Relaxed structures from a DFT study of the reaction O-H* + AlEt3 → O-AlEt2* + C2H6 (first ligand exchange) on amorphous InGaZnO4 with 6.9 OH per nm²

They can include metastable forms, forms that only their symmetry keeps from distorting, and reference structures, such as a clean host or a free molecule. Many lattices were held, and may come from another functional. Learned potentials proposed many of the starting structures, and made any amorphous part.

A slab (1 Al, 4 C, 12 Ga, 23 H, 12 In, 55 O and 12 Zn atoms), relaxed in r2SCAN+rVV10 with the first 49 atoms held:
119
Lattice="10.829 0 0 0.3179 10.7511 0 0 0 30" pbc="T T F"
H 6.159 1.301 6.038
H 9.985 6.903 6
O 6.706 1.677 6.732
H 1.831 8.44 6.737
O 10.09 6.826 6.95
O 8.868 9.608 7.05
H 6.772 5.285 7.134
O 2.513 8.651 7.381
H 3.297 10.146 7.561
Zn 3.717 7.121 7.902
Zn 6.086 3.032 8.03
O 6.423 4.947 7.963
O 2.601 5.678 8.016
In 7.698 0.346 8.124
Zn 0.766 6.134 8.088
Ga 9.493 8.29 8.071
O 3.888 10.652 8.162
O 5.386 7.717 8.442
O 4.489 2.702 9.114
O 0.259 7.92 9.051
O 1.716 3.176 9.243
Zn 1.709 9.127 9.236
Ga 4.83 9.322 9.173
O 7.258 2.042 9.269
In 2.622 1.39 9.402
H 9.552 5.044 9.396
O 10.501 5.272 9.447
O 6.345 10.305 9.376
O 8.415 7.617 9.45
In 3.377 4.463 9.578
In 6.727 6.307 9.645
O 9.246 10.389 9.787
O 0.994 0.127 9.881
O 3.435 8.629 10.243
In 5.629 1.426 10.6
O 8.09 4.944 10.619
O 4.987 5.459 10.582
Ga 10.218 0.599 10.681
O 9.913 2.411 10.734
Zn 8.079 2.971 10.749
In 10.23 7.105 10.838
In 7.68 9.351 10.783
In 0.573 3.853 10.89
O 3.678 0.929 11.12
O 2.184 5.177 11.183
Zn 4.381 7.154 11.381
O 6.287 7.765 11.385
O 6.467 2.804 11.964
Zn 2.419 8.977 11.968
O 0.556 8.521 11.874
O 6.575 0.074 11.982
O 1.545 2.358 12.217
O 10.41 5.532 12.211
Zn 5.672 4.577 12.3
O 9.974 0.344 12.533
Ga 8.683 4.973 12.45
O 8.754 8.297 12.461
Ga 2.927 1.219 12.873
O 3.313 7.349 12.91
Ga 7.091 7.541 13.077
Ga 10.25 9.326 13.103
O 8.899 3.291 13.215
O 7.174 5.713 13.219
In 2.303 5.448 13.288
O 3.031 10.141 13.308
In 10.746 2.16 13.521
In 6.578 1.297 13.6
O 4.263 4.63 13.669
O 4.455 1.677 13.898
O 6.029 8.472 14.228
Zn 4.127 8.623 14.169
O 0.974 4.118 14.531
O 1.575 1.285 14.677
Ga 4.754 3.274 14.792
O 1.339 6.662 14.809
O 10.767 9.545 14.842
O 7.482 0.063 15.023
O 6.615 2.982 15.021
Ga 8.416 3.434 15.045
Zn 1.814 10.147 14.96
H 1.868 7.32 15.305
O 9.748 2.183 15.483
O 9.129 5.068 15.473
Ga 6.935 9.298 15.638
Ga 0.208 5.468 15.749
Zn 9.222 0.361 15.814
O 2.951 8.761 15.755
O 8.285 8.099 15.912
In 1.504 2.707 16.14
O 3.66 3.208 16.319
H 3.542 9.006 16.486
Ga 8.491 6.412 16.628
Zn 10.234 8.584 16.551
O 5.577 9.564 16.832
H 3.785 3.946 16.929
O 10.316 6.744 17
O 1.038 4.466 17.185
H 5.762 10.305 17.419
O 10.17 10.272 17.397
H 7.701 1.535 17.633
O 7.163 5.694 17.6
O 1.293 1.321 17.745
H 0.552 4.491 18.018
H 2.127 1.001 18.105
H 9.737 2.962 18.137
H 6.653 6.368 18.06
Al 10.604 0.587 18.585
C 7.92 1.929 18.637
C 9.424 2.171 18.839
H 7.32 2.839 18.752
H 2.516 9.371 18.853
H 1.068 8.384 18.973
H 7.537 1.187 19.346
C 1.705 9.077 19.536
H 9.585 2.604 19.837
C 0.908 10.288 20.047
H 2.175 8.496 20.338
H 1.242 0.171 20.666
H 10.958 9.937 20.738

A slab (1 Al, 4 C, 12 Ga, 23 H, 12 In, 55 O and 12 Zn atoms), relaxed in r2SCAN+rVV10 with the first 49 atoms held:
119
Lattice="10.829 0 0 0.3179 10.7511 0 0 0 30" pbc="T T F"
H 6.159 1.301 6.038
H 9.985 6.903 6
O 6.706 1.677 6.732
H 1.831 8.44 6.737
O 10.09 6.826 6.95
O 8.868 9.608 7.05
H 6.772 5.285 7.134
O 2.513 8.651 7.381
H 3.297 10.146 7.561
Zn 3.717 7.121 7.902
Zn 6.086 3.032 8.03
O 6.423 4.947 7.963
O 2.601 5.678 8.016
In 7.698 0.346 8.124
Zn 0.766 6.134 8.088
Ga 9.493 8.29 8.071
O 3.888 10.652 8.162
O 5.386 7.717 8.442
O 4.489 2.702 9.114
O 0.259 7.92 9.051
O 1.716 3.176 9.243
Zn 1.709 9.127 9.236
Ga 4.83 9.322 9.173
O 7.258 2.042 9.269
In 2.622 1.39 9.402
H 9.552 5.044 9.396
O 10.501 5.272 9.447
O 6.345 10.305 9.376
O 8.415 7.617 9.45
In 3.377 4.463 9.578
In 6.727 6.307 9.645
O 9.246 10.389 9.787
O 0.994 0.127 9.881
O 3.435 8.629 10.243
In 5.629 1.426 10.6
O 8.09 4.944 10.619
O 4.987 5.459 10.582
Ga 10.218 0.599 10.681
O 9.913 2.411 10.734
Zn 8.079 2.971 10.749
In 10.23 7.105 10.838
In 7.68 9.351 10.783
In 0.573 3.853 10.89
O 3.678 0.929 11.12
O 2.184 5.177 11.183
Zn 4.381 7.154 11.381
O 6.287 7.765 11.385
O 6.467 2.804 11.964
Zn 2.419 8.977 11.968
O 0.556 8.522 11.872
O 6.575 0.074 11.981
O 1.545 2.357 12.217
O 10.41 5.532 12.211
Zn 5.673 4.577 12.299
O 9.974 0.345 12.533
Ga 8.683 4.974 12.45
O 8.753 8.296 12.459
Ga 2.927 1.219 12.872
O 3.313 7.35 12.91
Ga 7.09 7.542 13.077
Ga 10.247 9.326 13.099
O 8.899 3.291 13.214
O 7.174 5.714 13.219
In 2.303 5.448 13.287
O 3.032 10.141 13.309
In 10.747 2.162 13.521
In 6.578 1.297 13.599
O 4.262 4.63 13.666
O 4.455 1.678 13.895
O 6.028 8.475 14.227
Zn 4.127 8.623 14.171
O 0.973 4.116 14.529
O 1.575 1.285 14.679
Ga 4.754 3.274 14.79
O 1.332 6.662 14.804
O 10.766 9.544 14.837
O 7.485 0.063 15.019
O 6.614 2.982 15.02
Ga 8.415 3.433 15.043
Zn 1.809 10.145 14.951
H 1.861 7.322 15.297
O 9.747 2.185 15.485
O 9.128 5.067 15.471
Ga 6.939 9.298 15.635
Ga 0.204 5.466 15.745
O 2.938 8.751 15.749
Zn 9.225 0.361 15.811
O 8.291 8.097 15.895
In 1.502 2.707 16.141
O 3.658 3.209 16.315
Zn 10.234 8.58 16.541
H 3.508 8.982 16.499
Ga 8.489 6.414 16.622
O 5.59 9.554 16.84
H 3.787 3.941 16.931
O 10.314 6.742 16.999
O 1.036 4.467 17.181
O 10.176 10.267 17.391
H 5.795 10.262 17.459
H 7.707 1.526 17.614
O 7.15 5.709 17.588
O 1.284 1.34 17.758
H 0.555 4.494 18.017
H 6.629 6.393 18.023
H 2.116 0.964 18.067
H 9.72 2.954 18.191
Al 10.605 0.577 18.586
C 7.907 1.887 18.634
H 7.294 2.786 18.77
H 1.379 8.498 18.791
C 9.405 2.141 18.866
H 2.717 9.638 18.867
H 7.522 1.116 19.312
C 1.9 9.197 19.458
H 9.545 2.548 19.877
C 0.947 10.265 20.018
H 2.385 8.594 20.236
H 11.014 9.773 20.638
H 1.177 0.165 20.715

A slab (1 Al, 4 C, 12 Ga, 23 H, 12 In, 55 O and 12 Zn atoms), relaxed in r2SCAN+rVV10 with the first 49 atoms held:
119
Lattice="10.829 0 0 0.3179 10.7511 0 0 0 30" pbc="T T F"
H 6.159 1.301 6.038
H 9.985 6.903 6
O 6.706 1.677 6.732
H 1.831 8.44 6.737
O 10.09 6.826 6.95
O 8.868 9.608 7.05
H 6.772 5.285 7.134
O 2.513 8.651 7.381
H 3.297 10.146 7.561
Zn 3.717 7.121 7.902
Zn 6.086 3.032 8.03
O 6.423 4.947 7.963
O 2.601 5.678 8.016
In 7.698 0.346 8.124
Zn 0.766 6.134 8.088
Ga 9.493 8.29 8.071
O 3.888 10.652 8.162
O 5.386 7.717 8.442
O 4.489 2.702 9.114
O 0.259 7.92 9.051
O 1.716 3.176 9.243
Zn 1.709 9.127 9.236
Ga 4.83 9.322 9.173
O 7.258 2.042 9.269
In 2.622 1.39 9.402
H 9.552 5.044 9.396
O 10.501 5.272 9.447
O 6.345 10.305 9.376
O 8.415 7.617 9.45
In 3.377 4.463 9.578
In 6.727 6.307 9.645
O 9.246 10.389 9.787
O 0.994 0.127 9.881
O 3.435 8.629 10.243
In 5.629 1.426 10.6
O 8.09 4.944 10.619
O 4.987 5.459 10.582
Ga 10.218 0.599 10.681
O 9.913 2.411 10.734
Zn 8.079 2.971 10.749
In 10.23 7.105 10.838
In 7.68 9.351 10.783
In 0.573 3.853 10.89
O 3.678 0.929 11.12
O 2.184 5.177 11.183
Zn 4.381 7.154 11.381
O 6.287 7.765 11.385
O 6.467 2.804 11.964
Zn 2.419 8.977 11.968
O 0.557 8.519 11.875
O 6.574 0.073 11.981
O 1.544 2.356 12.217
O 10.412 5.533 12.212
Zn 5.675 4.577 12.298
Ga 8.684 4.976 12.449
O 9.976 0.342 12.533
O 8.754 8.297 12.462
Ga 2.927 1.219 12.872
O 3.312 7.349 12.909
Ga 7.09 7.543 13.077
Ga 10.252 9.324 13.104
O 8.9 3.295 13.211
O 7.175 5.715 13.219
In 2.302 5.449 13.287
O 3.028 10.142 13.308
In 10.747 2.16 13.519
In 6.576 1.296 13.598
O 4.263 4.631 13.665
O 4.454 1.679 13.896
O 6.026 8.47 14.23
Zn 4.124 8.623 14.169
O 0.976 4.12 14.53
O 1.578 1.287 14.682
Ga 4.756 3.276 14.787
O 1.34 6.663 14.813
O 10.77 9.542 14.845
O 7.478 0.059 15.019
O 6.616 2.984 15.012
Ga 8.416 3.434 15.04
Zn 1.813 10.147 14.96
H 1.868 7.319 15.31
O 9.744 2.177 15.467
O 9.132 5.066 15.475
Ga 6.933 9.296 15.638
Ga 0.208 5.467 15.75
Zn 9.219 0.357 15.805
O 2.963 8.774 15.765
O 8.285 8.102 15.918
In 1.516 2.712 16.14
O 3.668 3.209 16.319
H 3.575 9.034 16.475
Ga 8.491 6.411 16.628
Zn 10.232 8.589 16.563
O 5.575 9.565 16.833
H 3.799 3.942 16.933
O 10.316 6.746 16.999
O 1.04 4.467 17.187
H 5.773 10.287 17.439
O 10.171 10.283 17.398
H 7.661 1.563 17.528
O 7.15 5.698 17.586
O 1.28 1.34 17.764
H 9.696 3.016 17.996
H 0.54 4.474 18.012
H 6.639 6.376 18.038
H 2.106 1.009 18.133
C 7.872 2.004 18.514
Al 10.557 0.652 18.568
H 7.273 2.921 18.579
C 9.375 2.25 18.721
H 7.48 1.297 19.255
H 9.524 2.716 19.707
H 1.248 9.58 19.949
C 0.65 10.469 20.196
H 9.6 9.382 20.488
H 0.993 0.357 20.8
C 10.27 10.046 21.047
H 9.355 0.162 21.351
H 10.551 9.516 21.965

A slab (1 Al, 4 C, 12 Ga, 23 H, 12 In, 55 O and 12 Zn atoms), relaxed in r2SCAN+rVV10 with the first 49 atoms held:
119
Lattice="10.829 0 0 0.3179 10.7511 0 0 0 30" pbc="T T F"
H 6.159 1.301 6.038
H 9.985 6.903 6
O 6.706 1.677 6.732
H 1.832 8.44 6.737
O 10.09 6.826 6.95
O 8.868 9.608 7.05
H 6.772 5.285 7.134
O 2.513 8.651 7.381
H 3.297 10.146 7.561
Zn 3.717 7.121 7.902
Zn 6.086 3.032 8.03
O 6.423 4.947 7.963
O 2.601 5.678 8.016
In 7.698 0.346 8.124
Zn 0.766 6.134 8.088
Ga 9.493 8.29 8.071
O 3.888 10.652 8.162
O 5.386 7.717 8.442
O 4.489 2.702 9.114
O 0.259 7.92 9.051
O 1.716 3.176 9.243
Zn 1.709 9.127 9.236
Ga 4.83 9.322 9.173
O 7.258 2.042 9.269
In 2.622 1.39 9.402
H 9.552 5.044 9.396
O 10.501 5.272 9.447
O 8.415 7.617 9.45
O 6.345 10.305 9.376
In 3.377 4.463 9.578
In 6.727 6.307 9.645
O 9.246 10.39 9.787
O 0.994 0.127 9.881
O 3.435 8.628 10.243
In 5.629 1.426 10.6
O 8.09 4.944 10.619
O 4.987 5.459 10.582
Ga 10.218 0.599 10.681
O 9.913 2.411 10.734
Zn 8.079 2.971 10.749
In 10.23 7.105 10.838
In 7.68 9.351 10.783
In 0.573 3.853 10.89
O 3.678 0.929 11.12
O 2.184 5.177 11.183
Zn 4.381 7.154 11.381
O 6.286 7.765 11.385
O 6.467 2.804 11.964
Zn 2.419 8.978 11.968
O 0.547 8.525 11.886
O 6.551 0.064 11.99
O 10.427 5.547 12.214
O 1.528 2.34 12.294
Zn 5.689 4.575 12.273
Ga 8.698 4.985 12.446
O 9.984 0.356 12.542
O 8.742 8.307 12.474
Ga 2.94 1.223 12.837
O 3.277 7.363 12.892
Ga 7.079 7.538 13.081
Ga 10.238 9.345 13.097
O 8.933 3.304 13.177
O 7.176 5.712 13.207
In 2.275 5.459 13.285
O 2.956 10.179 13.335
In 6.505 1.268 13.623
In 10.751 2.156 13.638
O 4.24 4.658 13.577
O 4.397 1.718 13.915
O 5.966 8.451 14.198
Zn 4.069 8.61 14.177
O 1.002 4.087 14.547
Ga 4.753 3.368 14.763
O 1.283 6.63 14.834
O 1.433 1.273 14.928
O 6.585 2.993 14.941
O 10.705 9.571 14.865
Ga 8.36 3.439 14.981
Zn 1.79 10.144 15.013
O 7.354 0.01 15.078
H 1.824 7.274 15.336
O 9.095 5.068 15.391
O 9.569 2.138 15.473
Ga 10.978 5.389 15.748
Ga 6.832 9.225 15.656
Zn 9.106 0.355 15.837
O 2.892 8.718 15.758
O 8.179 8.002 15.891
In 1.842 2.822 16.157
O 3.836 3.523 16.322
Zn 10.143 8.468 16.381
H 3.514 8.95 16.473
Ga 8.439 6.325 16.626
O 5.466 9.381 16.856
O 10.265 6.688 16.999
H 6 1.28 17.111
O 0.689 4.236 17.2
O 10.013 10.136 17.403
H 5.526 10.192 17.373
O 7.166 5.513 17.593
O 2.711 1.887 17.935
H 6.5 6.12 17.932
C 5.894 1.865 18.038
H 6.734 2.575 18.002
Al 4.241 2.942 17.99
H 0.966 4.677 18.011
H 9.462 10.152 18.19
H 2.177 1.705 18.713
H 3.597 5.269 18.835
H 6.97 0.368 19.269
C 6.047 0.965 19.273
C 3.937 4.353 19.345
H 5.217 0.255 19.383
H 4.898 4.629 19.802
H 1.942 3.763 20.054
H 6.065 1.557 20.194
C 2.939 3.992 20.455
H 3.257 3.103 21.012
H 2.8 4.791 21.191

A slab (1 Al, 4 C, 12 Ga, 23 H, 12 In, 55 O and 12 Zn atoms), relaxed in r2SCAN+rVV10 with the first 49 atoms held:
119
Lattice="10.829 0 0 0.3179 10.7511 0 0 0 30" pbc="T T F"
H 6.159 1.301 6.038
H 9.985 6.903 6
O 6.706 1.677 6.732
H 1.832 8.44 6.737
O 10.09 6.826 6.95
O 8.868 9.608 7.05
H 6.772 5.285 7.134
O 2.513 8.651 7.381
H 3.297 10.146 7.561
Zn 3.717 7.121 7.902
Zn 6.086 3.032 8.03
O 6.423 4.947 7.963
O 2.601 5.678 8.016
In 7.698 0.346 8.124
Zn 0.766 6.134 8.088
Ga 9.493 8.29 8.071
O 3.888 10.652 8.162
O 5.386 7.717 8.442
O 4.489 2.702 9.114
O 0.259 7.92 9.051
O 1.716 3.176 9.243
Zn 1.709 9.127 9.236
Ga 4.83 9.322 9.173
O 7.258 2.042 9.269
In 2.622 1.39 9.402
H 9.552 5.044 9.396
O 10.501 5.272 9.447
O 8.415 7.617 9.45
O 6.345 10.305 9.376
In 3.377 4.463 9.578
In 6.727 6.307 9.645
O 9.246 10.39 9.787
O 0.994 0.127 9.881
O 3.435 8.628 10.243
In 5.629 1.426 10.6
O 8.09 4.944 10.619
O 4.987 5.459 10.582
Ga 10.218 0.599 10.681
O 9.913 2.411 10.734
Zn 8.079 2.971 10.749
In 10.23 7.105 10.838
In 7.68 9.351 10.783
In 0.573 3.853 10.89
O 3.678 0.929 11.12
O 2.184 5.177 11.183
Zn 4.381 7.154 11.381
O 6.286 7.765 11.385
O 6.467 2.804 11.964
Zn 2.419 8.978 11.968
O 0.564 8.506 11.89
O 6.575 0.067 11.986
O 1.525 2.297 12.081
O 10.393 5.539 12.215
Zn 5.666 4.57 12.299
Ga 8.668 4.978 12.44
O 9.947 0.339 12.531
O 8.763 8.316 12.464
Ga 2.889 1.195 12.877
O 3.313 7.331 12.916
Ga 7.102 7.547 13.085
Ga 10.282 9.332 13.111
O 8.9 3.288 13.195
O 7.166 5.714 13.223
In 2.31 5.453 13.257
O 3.027 10.113 13.345
In 10.761 2.163 13.444
In 6.533 1.256 13.614
O 4.255 4.618 13.666
O 4.446 1.653 13.901
O 6.013 8.474 14.236
Zn 4.097 8.629 14.182
O 0.973 4.052 14.364
O 1.647 1.387 14.507
O 1.17 6.651 14.733
Ga 4.708 3.251 14.788
O 10.802 9.634 14.866
O 6.588 2.948 15.031
Ga 8.386 3.362 14.999
O 7.439 0.042 15.093
H 1.729 7.288 15.236
Zn 1.887 10.338 15.228
O 9.74 2.144 15.463
O 9.091 5.007 15.453
Ga 0.162 5.272 15.546
O 8.427 7.928 15.551
Ga 7.048 9.177 15.615
O 2.845 8.67 15.716
Zn 9.24 0.335 15.779
In 1.45 2.63 16.161
O 3.593 3.236 16.301
Zn 10.28 8.437 16.3
Ga 8.444 6.368 16.54
H 3.236 8.655 16.599
H 3.705 3.998 16.884
O 1.404 0.713 17.037
O 0.775 4.359 17.096
O 10.308 6.654 17.053
O 6.112 9 17.165
O 9.961 10.054 17.402
H 2.729 6.584 17.512
H 0.685 0.462 17.633
O 7.052 5.993 17.586
H 5.947 9.825 17.631
H 6.563 6.813 17.753
H 9.318 9.988 18.115
Al 0.496 5.695 18.296
H 1.49 8.726 18.257
C 2.215 6.661 18.486
C 2.149 8.136 18.908
H 3.129 8.636 18.902
H 2.87 6.119 19.184
H 9.338 4.613 19.502
H 8.919 7.087 19.716
C 10.152 5.283 19.816
H 1.751 8.245 19.921
C 9.547 6.552 20.438
H 10.703 4.725 20.586
H 10.321 7.252 20.772
H 8.913 6.34 21.306
